Computed values

Compound & System & Theory & Remark & Result \\
\hline
Al replacing Zn at the 180° (21-30) DW in wurtzite-phase ZnO & IDB* domain wall, kink-to-kink distance 2½ cells, step carried by the kinks already present, charge state q = +1, planar defect density of 1 per 89 Å² of wall & r²SCAN+rVV10 & not checked against measurements & clean-wall barrier for an equal wall area 0.491 eV \\
amorphous In-Ga oxide (In:Ga = 3:1) & In atom (neighbours O at 2.09, 2.13, 2.16, 2.17 and 2.35 Å; H at 1.90 Å; nearest metal In at 3.05 Å; 1.9 Å from the defect) at interstitial H (charge -1; as H on metal; nearest metals In at 1.9 Å, In at 2.0 Å, In at 3.2 Å, In at 3.4 Å and In at 3.5 Å) & r2SCAN meta-GGA & such values missed their lab check, which had only other elements; a learned potential made the glass; usually not the lowest form at this charge & QCC C_Q for In-115 107 MHz; electric-field-gradient (EFG) asymmetry η 0.83 \\
bare Cu(111) & reaction HfCp(NMe2)3 → Hf(C5H5)(NMe2)2* + NMe2* (HfCp(NMe2)3 = (cyclopentadienyl)tris(dimethylamido)hafnium) at a full inhibitor layer of methanethiol (bound by MeSH → CH3S* + ½ H2; 6.1 per nm²), less one molecule per cell,, 1.48 nm² cell & optB88-vdW//r²SCAN+rVV10 & not checked against measurements; the inhibitors move aside, over an unknown barrier & reaction energy from the separated reactants to the adsorbed products -0.01 eV \\
(101)-oriented α-cristobalite SiO2 with 4.9 single surface silanol groups per square nanometer & etch step (*O)3Ti(OH) + HF(g) + H2O(g) → (*O)3TiF + H2O(g) + H2O(g) (HF replacing OH, with H2O as the proton's relay; Ti in place of the reacting Si atom), in-plane cell area of 1.63 nm² & HSE06-D3(BJ)//r²SCAN+rVV10 with a ωB97M-V cluster correction & not checked against measurements; a lower adsorbed state, with the proton already passed, may exist & energy of co-adsorption of both molecules prior to reaction (exothermic negative) -1.37 eV \\
initially bare Si(100), with buckled dimers (p(2×2)), after adsorbing 5.1 F per nm² & reaction F(g) → F(surface), 1.18 nm² cell & r²SCAN+rVV10 & this method missed its lab check on metals & mean reaction energy between zero coverage and this coverage -5.73 eV \\
tetragonal SnO2 (P42/mnm) with 6.25% of the Sn atoms replaced by Zr (1.7×10²¹ cm⁻³) & periodic dopants in charge state q = 0, undoped lattice parameters from r2SCAN, w/o SOC & r2SCAN meta-GGA & not checked against measurements & root-mean-square matrix element for electron scattering by dopants, multiplied by the cell volume, at wavevector transfer 0.82 Å⁻¹ and 1.90 eV from the band edge 47 eV Å³ \\
gaseous ZnMe(CF3) & name: methyl(trifluoromethyl)zinc & ωB97M-V//ωB97X-D3(BJ) & not checked against measurements & adiabatic ionization energy (AIE) 9.77 eV; adiabatic EA 0.15 eV; anion VDE 1.13 eV \\
splitting of adsorbed SiHF into adsorbed SiH and one fluorine adatom on the silicon-terminated (10-11) plane of hexagonal MoSi2 & - & RPBE//rev-vdW-DF2 & - & forward barrier Ea,fwd, referenced to the adsorbed reactant 0.41 eV \\
clean TiN(100) surface & reaction Ru(chd)(CO)3 → C9H7O3Ru* + H* (by C-H scission, on the surface's metal atoms; Ru(chd)(CO)3 = tricarbonyl(1,3-cyclohexadiene)ruthenium) at a full inhibitor layer of acetylacetone (enol) (bound by Hacac → C5H7O2* + ½ H2; 3.4 per nm²), less one molecule per cell,, supercell area of 1.78 nm² & r²SCAN+rVV10 & not checked against measurements; from a constrained structure, not a true saddle & ΔETS (vs. separated reactants) 1.49 eV; ΔETS, inhibited minus uninhibited surface, each at its best site 1.83 eV \\
disordered RuO2 layer on Ru(0001), with 3.8 OH per nm² (a model of ruthenium's native oxide) & HfCl4 adsorbed on a full inhibitor layer of acetylacetone (enol) (bound by Hacac + OH* → C5H7O2* + H2O; 2.5 per nm²), 1.57 nm² cell & optB88-vdW//r²SCAN+rVV10 & not checked against measurements; its electronic state is in doubt; one patch of a glass that a learned potential made & adsorption energy for molecular (undissociated) adsorption, negative if favourable -1.75 eV \\
sinoite (disilicon dinitride oxide) & v_{Si}-O_{N}, -2 charge state, S = 1/2, symmetry close to C1 & DD-PBE0 on HSE06 geometries & - & total spin population on the N atoms 0.96 electrons; total spin population on the O atoms 0.01 electrons; total spin population on the Si atoms 0.03 electrons \\
the reaction Al(CH3)3Cl* + WOCl3* → Al(CH3)2Cl* + WO(CH3)Cl3* on W(110) & - & RPBE//rev-vdW-DF2 & this method puts whole depositions too far uphill; a bond is so stretched that an adsorbate may be little more than its pieces & reaction energy for separately adsorbed reactants and products 0.91 eV \\
gaseous GeH2 & name: germylene & ωB97M-V//ωB97X-D3(BJ) & - & Ge 4p contribution to the orbital occupied by the extra electron at the optimized anion geometry 100 %; √⟨r²⟩ of the excess-electron orbital at the anion's equilibrium structure 2.0 Å \\
HfO2 in the antipolar orthorhombic phase, space group Pbca (No. 61) & epitaxial constraint: polar phase (001), biaxial strain +3%, orientation chosen by lowest energy for this phase & GGA-PBEsol & not checked against measurements & shortest pseudocubic lattice parameter 4.872 Å; bpc (apc ≤ bpc ≤ cpc) 5.168 Å; max(apc, bpc, cpc) 5.385 Å \\
aqueous half-reaction [CrO2Cl(OH)] + 2 H2O + 3 H⁺ + 3 e⁻ ⇌ [CrCl(OH)2(H2O)3] & - & r²SCAN-D4/SMD//B3LYP-D4 with no outer waters & the same calculation in ωB97M-V/SMD missed its lab check; the method's mean absolute error on like measurements is 0.26 V & standard electrode potential relative to the standard hydrogen electrode (SHE) 0.84 V \\
the gas-phase reaction Sn(NMe2)(OiPr)3 → Sn(NMe2)(OiPr)2 + OiPr & - & a collision-limit estimate on CCSD(T)//PBE0-D3(BJ) & not checked against measurements; the program warned about an electronic state & log10 of the upper limit to the high-pressure-limit rate constant (s⁻¹) at 200 °C -20.5; log10 of the upper limit to the high-pressure-limit rate constant (s⁻¹) at 300 °C -13.1; log10 of the upper limit to the high-pressure-limit rate constant (s⁻¹) at 400 °C -7.9 \\
Al_In with added H near the a-Al2O3/a-In3GaZn2O8 interface & in the amorphous In3GaZn2O8, 6.6 Å away from interface 1 & HISS & one site in one model; includes a wider rearrangement of the stack; the same calculation in HSE06 missed its lab check & trap energy ET − EV for the +3/+1 transition, with respect to the a-In3GaZn2O8 valence band 1.22 eV \\
gas-phase protolysis MoO2Br2 + (CH3)3CNH2 → MoO2((CH3)3CNH)Br + HBr & - & r²SCAN-D4//ωB97X-D3(BJ) & the same calculation in ωB97M-V missed its lab check on transition metals' reaction enthalpies & enthalpy of reaction at 298 K 21.7 kJ/mol \\
reaction Ru(tmm)* → Ru* + tmm* on Ru(0001) & tmm: trimethylenemethane & rev-vdW-DF2 & this method missed its lab check & forward barrier Ea,fwd, referenced to the adsorbed reactant 0.49 eV \\
the reaction CH3CH* + O* → CH2CH* + OH* on Ir(211) & - & harmonic transition-state theory on r²SCAN+rVV10//rev-vdW-DF2 & the same calculation in rev-vdW-DF2 missed its lab check on barriers & log₁₀(k1/s⁻¹), forward step, per site with θ = 1 for each adsorbed reactant, T = 200 °C -4.3; log₁₀(k1/s⁻¹), forward step, per site with θ = 1 for each adsorbed reactant, T = 300 °C -1.4; log₁₀(k1/s⁻¹), forward step, per site with θ = 1 for each adsorbed reactant, T = 400 °C 0.7; log10 of the backward rate constant in site⁻¹ s⁻¹ at 300 °C and unit coverages -4.2 \\
the aqueous cleavage of the Si-Ge bond of SiH2(OH)-GeH3 (a cluster model of SiGe) by F⁻ & 3 further explicit waters, etchant at 1 mol/L, associative path & LC-ωPBE-D3(BJ)/SMD//B3LYP-D4 & this method missed its lab check & Gibbs free energy of association of the separated reactants into the reactant complex at 25 °C 25.0 kJ/mol; Gibbs free energy of the first intermediate (adduct) relative to the separated reactants at 25 °C 36.4 kJ/mol; Gibbs energy of the Si–Ge cleavage transition state (TS2) at 25 °C measured from the reactants at infinite separation 59.1 kJ/mol; ΔG of the second intermediate vs. separated reactants (bond broken, new group bound to the center, 25 °C) 49.7 kJ/mol; TS3 free energy referenced to the free reactants (H transfer, 25 °C) 46.4 kJ/mol; G(product complex) − G(separated reactants) at 25 °C -39.4 kJ/mol \\
Pt(111) slab, initially bare, with I surface coverage of 11.2 atoms per square nanometre & reaction HI(g) → I(surface) + 1/2 H2(g), cell area 0.80 nm² & r²SCAN+rVV10 & this method missed its lab check; a rebuilt layer, which a real surface needn't reach; r2SCAN+rVV10's magnetism here may be an artefact & mean reaction energy between zero coverage and this coverage -1.04 eV \\
low-density a-InGaZnO4 (ρ = 5.24 g/cm³) & Ga atom (with a share of the trapped electrons; neighbours O at 1.88, 1.91 and 1.93 Å; nearest metal Zn at 2.51 Å; 1.46 Å from the defect) at an O vacancy (charge 0; the missing O was bonded to 1 In, 1 Ga and 1 Zn; nearest metals Ga at 1.5 Å, Zn at 1.7 Å, In at 2.3 Å, Zn at 3.0 Å and Zn at 3.2 Å) & LAK ΔSCF on r²SCAN geometries & not checked against measurements; a learned potential made the glass; the structure isn't a minimum in HSE06 & Ga 2p BE shift vs. mean Ga BE of the defect-free film -0.40 eV \\
the reaction 5 Al(CH3CH(CH2)CH3)3(g) + 2 Ni(CH2CHCH2)2(g) → Ni2Al3(s) + 2 Al(CH3CH(CH2)CH3)2(CH2CHCH2)(g) + 11 CH3C(CH2)CH3(g) + 2 CH3CCH(g) + 13/2 H2(g) & - & rev-vdW-DF2 & this method missed its lab check, putting depositions too far uphill & reaction energy from total electronic energies 6.09 eV; thermodynamic driving force as ΔG of reaction at 200 °C, each gas at 1 bar -5.93 eV; thermodynamic driving force as ΔG of reaction at 300 °C, each gas at 1 bar -8.06 eV; thermodynamic driving force as ΔG of reaction at 400 °C, each gas at 1 bar -10.20 eV \\